Calculated properties

NaGeAs [R3m], temperature: 900, doping: 20 by r2SCAN meta-GGA → two-signed Seebeck coefficient at 900 K 277 μV/K